Calculated properties

Crystal; Space group; System; Functional; Remark; Result
hydroxylated alpha-Al2O3 (0001) carrying 15.3 × 10¹⁴ bridging OH/cm²; -; band of the O-Si stretch of SiH2 bonded to Cl and O (one mode per cell) at the reacting site after the step O-H* + SiH2Cl2 → O-SiH2Cl* + HCl, 1.4 nm² surface cell; r²SCAN+rVV10; "such values missed their lab check in r2SCAN+rVV10; the product may have lower forms"; "harmonic wavenumber 967 cm-1; harmonic wavenumber with D in place of H 969 cm-1"
*CH3CN → *CH2CN + *H on the N/Ti-terminated TiN(100) facet; -; -; RPBE//rev-vdW-DF2; not checked against measurements; reaction energy (each species adsorbed separately) 0.35 eV
single WS2 sheet placed on a single polar sheet of CuBiP2S6; -; cells: 2×2 on 1×1, strained to fit: polar layer, polar-layer dipole: away from WS2, contact side: Cu-free; HSE06 on r²SCAN+rVV10 geometries; not checked against measurements; "valence band maximum relative to the vacuum above (at Γ in the supercell's folded zone) -6.091 eV; share of the valence band maximum on layer 1 from the bottom 6 %; share of the valence band maximum on layer 2 from the bottom 94 %; conduction band minimum relative to the vacuum above (at K in the supercell's folded zone) -3.956 eV; share of the conduction band minimum on layer 1 from the bottom 90 %; share of the conduction band minimum on layer 2 from the bottom 10 %"
TaBe3; R-3m; r2SCAN-optimized geometry; PBEsol + Boltzmann transport with a constant mean free path; not checked against measurements; "transverse orbital magnetoresistance Δρ/ρ (averaged over three axes, with field times mean free path at 100 T nm) 1.8 %; transverse orbital magnetoresistance Δρ/ρ (averaged over three axes, with field times mean free path at 1000 T nm) 51 %; longitudinal orbital magnetoresistance Δρ/ρ (averaged over three axes, with field times mean free path at 100 T nm) 1.0 %; longitudinal orbital magnetoresistance Δρ/ρ (averaged over three axes, with field times mean free path at 1000 T nm) 26 %"